Computed values

Hf3O8Si [Immm]; LAK; electron effective mass m* 0.88 mₑ
TlYS2 [R-3m]; GLLB-SC; electron effective mass m* 0.94 mₑ
Nb4S15Ta2 [Cm]; rSCAN; electron effective mass m* 0.63 mₑ
zinc-blende InP; PBE; electron effective mass m* 0.04 mₑ; vs observed: electron mass 0.077 m_e (at Γ)
γ-F2Sn [P4_12_12], +4.5% [001] uniaxial strain; LDA; electron effective mass m* 0.64 mₑ
Cd4SSe2Te [Pmm2]; r2SCAN+D3(BJ); electron effective mass m* 0.10 mₑ
HfO3Zn [R3c]; r2SCAN; electron effective mass m* 0.41 mₑ
Zn2STe [P3m1], -0.75% biaxial strain in the (11-20) plane; PBE+D3(BJ); electron effective mass m* 0.14 mₑ